1. Sb2Se2Te [#166], platinum on the antimony site, 1 in 26: PBE0 (remark: doubtful) calculated maximum bandgap in the neighbourhood of the Fermi energy 0.934 eV, calculated E_LUMO − E_HOMO 0.934 eV